Simulation summary

DFT (PBE) gives DyMn4Sb12 in No. 204 an atomic volume of 23.8 Å³/atom.
r²SCAN+D3(BJ) gives ordered Ga0.2Al0.8As in No. 44 (uniaxial [001] strain of -0.5%) a calculated smallest valence-to-conduction band gap at the same k-point of 1.819 eV.
GFN1-xTB (tight binding) gives TiMoSSe3 in No. 156 (ε_biax = -1% in the (0001) plane) (remark: doubtful: it relaxed to a cell whose proportions differ from the given one's by over 8%) a calculated energy band gap of 0.00 eV.
DFT (PBEsol) predicts that PtNi4Cu5 in P4/mmm has an atomic volume of 11.4 Å³/atom.
BLYP gives Ru4HfTaSi4 in P4/mmm a density of states within about 0.2 eV of the Fermi energy of 0.566 states/eV per atom.
optB88-vdW gives In3Al4P5As2 in No. 8 (under +3.6% shear between [001] and [010]) (remark: doubtful) a hole effective mass (harmonic mean over directions) of 0.250 m0.
DFT (PBE) gives ZrSi4C5 in R3m an atomic volume of 11.6 Å³/atom.
WC predicts that NbAl12 in No. 204 has a calculated energy band gap of 0.00 eV.